HSE06 hybrid DFT gives Zn(OH)F (space group Pnma) a calculated smallest direct gap of 4.82 eV.
r2SCAN+rVV10 predicts that a neutral Br vacancy (V_Br) in Ag1 As1 Br5 Ca2 Y1 (space group R-3m) has a vacancy-induced change in total magnetic moment of 1 Bohr magnetons.
r2SCAN meta-GGA predicts that Pd6BiAs2 (space group P-62m) has a cell volume per atom of 17 Å^3/atom.
r2SCAN meta-GGA gives a (001)-oriented surface of MgZn2Be2Te5 (magnesium zinc beryllium telluride) (space group I-4m2) an E_surf of 0.5 J/m².
r2SCAN meta-GGA gives InSn2I5 (space group Cmcm) a density of 4.31 g/cm3, an energy relative to the most stable decomposition products of 46 meV per atom and an E_coh per atom of 2.39 eV/atom.
r2SCAN+rVV10 gives SrSnF4 (strontium tin fluoride) (space group Pcca) a density of 5.00 g/cm3 and an E_coh per atom of 4.86 eV/atom.
HSE06 hybrid DFT gives Ag3NbSe4 (silver niobium selenide) (space group P-43m) a calculated smallest direct gap of 2.58 eV and a calculated fundamental gap including spin–orbit effects of 2.16 eV.
r2SCAN meta-GGA gives the Cr-Ni-Pt compound CrNiPt2 (space group P4/mmm) a B_0 of 219 GPa.